{"compound": "Cs₂KInF₆:Cr3+ (2 GPa)", "method": "VASP and PySCF (embedded CASSCF)", "²E excitation energy [eV]": 2.445, "E_Stokes(⁴T_2) [eV]": 0.328, "emission energy [eV]": 1.417}
{"compound": "Cs2NaInBr6:Mo³⁺", "method": "Our DFT code and PySCF (periodic CASCI)", "²E excitation energy [eV]": 1.133, "⁴A_2g → ⁴T_2g absorption peak [eV]": 2.260, "E_Stokes(⁴T_2) [eV]": 0.507, "emission energy [eV]": 1.133}